freestanding (001)-oriented monoclinic Hf0.5Zr0.5O2 (P21/c) thin film with a thickness of 6 cation layers, Hf and Zr planes in alternation, 2×1 cell, bare slab, 1 Mg substituted for Hf and 1 O vacancy per 53 Å² cell, dopants in the surface cation layer of the pre-doping lower-vacuum-level face; one-shot HSE06 on r2SCAN+rVV10 orbitals and geometries (remark: the same calculation in r2SCAN+rVV10 missed its lab check); segregation energy from the film's middle (negative if favorable) -1.391 eV per Mg
a free-standing (101) film of 6 cation layers cut from tetragonal (P42/nmc) ZrO2, indexed on a 3.6 × 3.6 × 5.2 Å cell, bare, doped with 1 Mg for Zr and 1 O vacancy per 45 Å² cell, dopants in the outermost cation layer; r2SCAN+rVV10 (remark: this method missed its lab check; the doped film is only metastable with the dopants in the middle; includes a rearrangement of a face with the dopants in the middle); segregation energy from the film's middle (negative if favorable) -1.096 eV per Mg